Simulation summary

When La substituting for Hf at the (101) twin boundary in monoclinic HfO$_{2}$ (charge -1, one solute atom per 0.82 nm²) is calculated with DFT-HSE06 (remark: not checked against measurements; no finite-size charge correction), the ΔE$_{seg}$ for the lowest-energy segregation site, bulk HfO$_{2}$ substitutional reference (negative = attractive) is -0.78 eV.